First-principles data

HSE06 at r2SCAN's lattice run on diamond cubic silicon (Fd-3m, cubic), H interstitial paired with a vacancy, charge +1, C3v symmetry, local vibrational mode: the highest of 2, mainly a stretch of Si-H finished: harmonic mode frequency ω (64-site supercell, Brillouin zone sampled at one point) = 2155 cm^-1
LAK on r2SCAN geometries run on amorphous In-Ga-Zn oxide (In:Ga:Zn = 1:3:2), Zn atom (bonded to 4 O; 2.85 Å from the defect) at interstitial H (charge -1; as H on metal; nearest metals Zn at 1.6 Å, Ga at 1.8 Å, Zn at 2.8 Å, Zn at 2.9 Å and Ga at 2.9 Å) (remark: such values missed their lab check; a learned potential made the glass; usually not the lowest form at this charge) finished: C_Q(⁶⁷Zn) = 26.3 MHz